First-principles data

SrLaGaGe in Amm2
functional: DFT-r2SCAN
heat of formation: -0.73 eV/atom

YH2Br in P-3m1
functional: r2SCAN+rVV10
heat of formation: -1.26 eV/atom

orthorhombic Mg3ZnSn3 in Cmmm, no. 65
functional: DFT-r2SCAN
heat of formation: -0.02 eV/atom

monoclinic Cs4ThO4 in C2/m, no. 12
functional: r2SCAN+rVV10
heat of formation: -2.26 eV/atom

rhombohedral Sr2Pd15Bi2 in R-3m, no. 166
functional: DFT-r2SCAN
heat of formation: -0.27 eV/atom

rhombohedral SrMgPdCu in R3m, no. 160
functional: DFT-r2SCAN
heat of formation: -0.36 eV/atom

Sr3Pt4In7 in C2/m
functional: DFT-r2SCAN
heat of formation: -0.76 eV/atom

monoclinic CdUO2(TeO3)2 in C2/m, no. 12
functional: r2SCAN+rVV10
heat of formation: -1.89 eV/atom

PbAu2S4 in I41/a
functional: DFT-r2SCAN
heat of formation: -0.25 eV/atom

hexagonal TiPdGe in P-62m, no. 189
functional: DFT-r2SCAN
heat of formation: -0.70 eV/atom

orthorhombic Mg8IrSn2 in Immm, no. 71
functional: DFT-r2SCAN
heat of formation: -0.22 eV/atom

orthorhombic Ag6Au5Bi in Cmmm, no. 65
functional: DFT-r2SCAN
heat of formation: -0.02 eV/atom

monoclinic Y4Mg3Ru2 in P2/m, no. 10
functional: DFT-r2SCAN
heat of formation: -0.20 eV/atom

MnPu2N2Te2 in C2/m
functional: DFT-r2SCAN
heat of formation: -1.29 eV/atom

monoclinic CaLa4Co in P21/m, no. 11
functional: DFT-r2SCAN
heat of formation: 0.04 eV/atom

C10H14Cl4N4Zn in C2/c
functional: r2SCAN+rVV10
heat of formation: -0.35 eV/atom